At the PBEsol level, neutral antisite gallium on the cobalt sublattice in Heusler Co2MnGa (Fm-3m) (32-atom cell) shows a near-Fermi-level density of states (DOS, window half-width ≈ 0.4 eV) of 0.627 states/eV per atom, a spin polarization ratio near the Fermi energy of 42.71 %, a net μ_spin per cell of 33.75 Bohr magnetons and a maximum local spin moment of 2.773 Bohr magnetons.
According to r²SCAN, Ni4Al2BiSb (Pm) has a near-Fermi-level density of states (DOS, window half-width ≈ 0.4 eV) of 0.389 states/eV per atom.
At the vdW-DF-C09 level, copper substituting for platinum in platinum nickel silicide (PtNiSi) (F-43m) (1 in 8) shows a near-Fermi-level density of states (DOS, window half-width ≈ 0.4 eV) of 0.475 states/eV per atom.
According to LDA, NiIn2 (I4/mcm) has a near-Fermi-level density of states (DOS, window half-width ≈ 0.4 eV) of 0.520 states/eV per atom.